Computed values

formula  space group  case  theory  result
(001) triclinic CuC2S2O6F6 surface  P-1  terminated by 2 F, with F beneath  r2SCAN+rVV10  surface energy 0.1 J/m^2
tetragonal K3Zn2F7  I4/mmm  point defect V_F, 2b site (0, 0, 0.5)  r2SCAN with HSE06 band edges  no-phonon line energy for hole trapping by the defect in charge state -1 4.57 eV; Franck-Condon shift dFC for capture of a hole by a center of charge -1 2.24 eV; avg. phonon energy (h⁺ capture at q = -1) 36 meV; lower limit on the Huang–Rhys factor for hole capture by a center of charge -1 62.7; classical barrier height Eb for nonradiative h⁺ capture at q = -1 0.60 eV; peak emission energy Eem for hole capture at charge -1 (if radiative) 2.33 eV
(100) triclinic ordered CuIn0.5Al0.5Se0.5S1.5 surface  P1  Cu-terminated, with S and Cu beneath, from the bulk band edges  HSE06  EA 4.1 eV
YScO3  Pnma  self-trapped electron  r2SCAN  self-trapping energy 0.47 eV; level position below the CBM 1.33 eV; lattice distortion energy 0.86 eV; hopping activation energy Ea 0.13 eV